{"compound": "Li2H", "space_group": "R-3m, no. 166", "method": "rev-vdW-DF2", "mass per unit volume [g/cm³]": 0.71, "E_compound − E_competing phases [meV per atom]": 45, "DOS(E_F) [per eV per atom]": 0.19}
{"compound": "PtCuSb", "space_group": "F-43m, no. 216", "method": "r2SCAN with the coupling to phonons", "r2SCAN Sommerfeld coefficient [mJ/(mol K²)]": 7.16}